Computed values

At the DFT (PBEsol) level, the (111) facet of Rh shows a d-band centre of top-layer Rh relative to the Fermi level of -1.87 eV.